| formula | space group | method | result |
|---|---|---|---|
| La3IrPt2 | C2/m | DFT-r2SCAN | La 5d partial density of states at the Fermi level per eV per La atom 0.67; La 4f partial density of states at the Fermi level per eV per La atom 0.060; Ir 5d partial density of states at the Fermi level per eV per Ir atom 0.14; Pt 5d partial density of states at the Fermi level per eV per Pt atom 0.079 |
| Ti2Rh5GaB2 | P4/mbm | DFT-r2SCAN | Ti 3d partial density of states at the Fermi level per eV per Ti atom 0.81; Rh 4d partial density of states at the Fermi level per eV per Rh atom 0.48; Ga 4s partial density of states at the Fermi level per eV per Ga atom 0.022; Ga 4p partial density of states at the Fermi level per eV per Ga atom 0.13; B 2p partial density of states at the Fermi level per eV per B atom 0.099 |
| MnPd5Cu2 | I4/mmm | DFT-r2SCAN | Mn 3d partial density of states at the Fermi level per eV per Mn atom 0.11; Pd 4d partial density of states at the Fermi level per eV per Pd atom 0.68; Cu 3d partial density of states at the Fermi level per eV per Cu atom 0.13 |
| CuSc6S5 | C2/m | DFT-r2SCAN | Cu 3d partial density of states at the Fermi level per eV per Cu atom 0.062; Sc 3d partial density of states at the Fermi level per eV per Sc atom 0.55; S 3p partial density of states at the Fermi level per eV per S atom 0.055 |
| CrRh4CuGa2 | P4/mmm | DFT-r2SCAN | Cr 3d partial density of states at the Fermi level per eV per Cr atom 0.54; Rh 4d partial density of states at the Fermi level per eV per Rh atom 0.50; Cu 3d partial density of states at the Fermi level per eV per Cu atom 0.22; Ga 4s partial density of states at the Fermi level per eV per Ga atom 0.019; Ga 4p partial density of states at the Fermi level per eV per Ga atom 0.066 |
| InSn3 | Immm | DFT-r2SCAN | In 5s partial density of states at the Fermi level per eV per In atom 0.095; In 5p partial density of states at the Fermi level per eV per In atom 0.26; Sn 5s partial density of states at the Fermi level per eV per Sn atom 0.062; Sn 5p partial density of states at the Fermi level per eV per Sn atom 0.36 |
| β-pyrochlore KOs2O6 | - | DFT-r2SCAN | Os 5d partial density of states at the Fermi level per eV per Os atom 0.57; O 2p partial density of states at the Fermi level per eV per O atom 0.18 |
| Zr3Co8Ir | R3m | DFT-r2SCAN | Zr 4d partial density of states at the Fermi level per eV per Zr atom 0.58; Co 3d partial density of states at the Fermi level per eV per Co atom 0.68; Ir 5d partial density of states at the Fermi level per eV per Ir atom 0.45 |